Calculated properties

## tetragonal Nb2PtNi in P4/mmm
HSE06 hybrid DFT results
N(E) within ~0.2 eV of EF: 0.511 states/eV per atom
polycrystalline shear modulus in the Voigt-Reuss-Hill approximation: 89.75 GPa
E_VRH: 238.2 GPa
elastic stiffness coefficient c11: 283.6 GPa
elastic stiffness coefficient c12: 235.4 GPa
elastic stiffness coefficient c13: 158.3 GPa

## tetragonal HfSb2 in P4/nmm
revTPSS results
N(E) within ~0.2 eV of EF: 0.373 states/eV per atom

## Mn2OsSn in F-43m, on the lattice of Mn2FeSn
r2SCAN meta-GGA results
N(E) within ~0.2 eV of EF: 0.495 states/eV per atom
avg. Fermi velocity vF: 3.571 10⁵ m/s
spin polarization near the Fermi level: -16.63 %
maximum atom-resolved spin moment: 3.970 Bohr magnetons

## Rh2In3 in P-3m1
DFT-LDA results
N(E) within ~0.2 eV of EF: 0.628 states/eV per atom